Computed values

methylated amorphous SiO2 (a model of SiOCH), with 2.8 Si-CH3 and 1.4 OH per nm², (1-ethyl-1,4-cyclohexadiene)(ethylbenzene)ruthenium adsorbed on a full inhibitor layer of acetic acid (bound by AcOH + OH* → C2H3O2* + H2O; 0.7 per nm²), 1.45 nm² cell, gas at 10 Pa by transition-state theory on rev-vdW-DF2//r2SCAN+rVV10 (remark: not checked against measurements; crowded by its periodic images; one patch of a glass that a learned potential made; the slab may have a lower form; with estimated vibrations) => log10 of the equilibrium site occupancy (fraction of sites) by the intact molecule at 250 °C, neglecting reactions -9.0